1. amorphous 2:2:1 indium-gallium-zinc oxide, Ga atom (bonded to 4 O at 1.84 to 1.87 Å), defect-free, quenched sample 4: r2SCAN (remark: such values missed their lab check; a learned potential made the glass) ⁷¹Ga C_Q -9.9 MHz, electric field gradient asymmetry parameter 0.57
2. elementary step Ti(NH2)F2* → Ti(NH2)F* + F* at the N/Ti-terminated (100) surface of TiN: RPBE//rev-vdW-DF2 (remark: this method puts whole depositions too far uphill) ΔE of reaction with adsorbates at infinite separation 0.53 eV
3. Cu (Fm-3m), free-standing 1.77 nm thick (110) film, 14 atomic layers, 300 K, current along [001]: r2SCAN (remark: not checked against measurements) width-normalised ballistic conductance for a chemical potential shift of -0.2 eV 21.5 G₀/nm, width-normalised ballistic conductance for a chemical potential shift of -0.1 eV 21.7 G₀/nm, width-normalised ballistic conductance for a chemical potential shift of +0.1 eV 22.7 G₀/nm, width-normalised ballistic conductance for a chemical potential shift of +0.2 eV 22.8 G₀/nm
4. a-HfO2 with an OH site density of 6.7 sites/nm², reaction [C4H10O3P]H* + Hf(OtBu)4 → [C4H10O3P]Hf(OtBu)3* + tBuOH (Hf(OtBu)4 = tetrakis(tert-butoxo)hafnium) at a full inhibitor layer of butylphosphonic acid (bound by BuPO3H2 + OH* → PC4H10O3* + H2O; 3.3 per nm²), 1.19 nm² cell: r²SCAN+rVV10 (remark: one patch of a glass that a learned potential made) Bader net atomic charge of the reacting H at the saddle point 0.65 e, Bader net atomic charge of the reacting Hf at the saddle point 2.65 e